First-principles data

hydroxylated α-cristobalite SiO2(101) (single silanols, 4.9 OH/nm²), band of the O-H stretch of hydrogen-bonded OH bonded to Si (the higher in wavenumber of 2 such; one mode per cell) at the reacting site after the step O-SiMe3* + SiH(NMe2)3 → O-SiH(NMe2)2* + SiMe3(NMe2) (earlier: SiMe3(NMe2) binds at O-H and loses NMe2 as HNMe2), cell area 1.6 nm² by r2SCAN+rVV10 (remark: not checked against measurements; the product may have lower forms) => infrared intensity per cell for polarization perpendicular to the surface 16 km/mol